DFT results

| Formula | Symmetry | Case | Method | Result |
|---|---|---|---|---|
| Ti5MoSi2 | P-4m2 | - | r2SCAN meta-GGA | density of states within about 0.2 eV of the Fermi level 1.308 states/eV per atom |
| In1 Ir2 Zr1 | P4/mmm | - | r2SCAN meta-GGA | density of states within about 0.2 eV of the Fermi level 0.327 states/eV per atom; Drude plasma energy (mean over directions) 4.569 eV; Drude plasma energy (in the basal plane) 2.495 eV; Drude plasma energy (along c) 7.083 eV; resistivity times mean free path, ρλ (mean over directions) 15.35 10⁻¹⁶ Ω m²; resistivity times mean free path, ρλ (in the basal plane) 43.44 10⁻¹⁶ Ω m² |
| 2H-NbS2 | P63/mmc | +2.4% biaxial strain in the (0001) plane | BEEF-vdW | density of states within about 0.2 eV of the Fermi level 1.041 states/eV per atom; energy relative to the unstrained cell 15.24 meV/atom; mean in-plane stress, positive in tension 4.754 GPa |
| rutile-type ruthenium dioxide | - | +3% biaxial strain in (110), no Poisson relaxation | r2SCAN-L | density of states within about 0.2 eV of the Fermi level 0.593 states/eV per atom |